Simulation summary

[PET-OMat-S (machine-learned potential)] orthorhombic ordered Zn0.75Hg0.25S [Cmmm]: average volume per atom = 18.2 Å3/atom
[r2SCAN meta-GGA] monoclinic ordered BeSiP1.5Sb0.5 [C2]: average volume per atom = 18.4 Å3/atom
[DFT (PBEsol)] monoclinic CdPbSSe [C2/m]: average volume per atom = 23.9 Å3/atom
[DFT-LDA] cubic TiW [Fd-3m]: average volume per atom = 15.3 Å3/atom
[DFT-LDA] rhombohedral ordered Ga0.25Al0.75P0.5Sb0.5 [R3m]: average volume per atom = 24.1 Å3/atom
[HSE12s] BiAg2GaS4 [I-4]: average volume per atom = 25.0 Å3/atom
[PET-OMAD-S (machine-learned potential)] orthorhombic Hg2SeTe2Zn [Imm2]: average volume per atom = 30.2 Å3/atom
[HSE06 hybrid DFT] NbCo2Cu [Fm-3m], +1.5% biaxial strain in the (001) plane: average volume per atom = 12.2 Å3/atom
[r2SCAN meta-GGA] tetragonal Ag2S2Sr [I4_1/amd]: average volume per atom = 23.9 Å3/atom
[PET-OMAD-S (machine-learned potential)] BaAl2PtSi [I4mm]: average volume per atom = 20.6 Å3/atom
[HSE06 hybrid DFT] orthorhombic CoPt3Si8 [Cmmm]: average volume per atom = 14.9 Å3/atom
[r2SCAN meta-GGA] tetragonal ordered Mg0.5Cd0.25Hg0.25Se [I-4]: average volume per atom = 27.7 Å3/atom